Calculations on CaAl2SnO6 in R3, No. 146 with MGGAC yield a CBM effective mass of 0.42 mₑ.
With SCAN, we obtain for ordered Ca0.5Sr0.5Se0.5Te0.5 in R3m, No. 160 a CBM effective mass of 0.38 mₑ.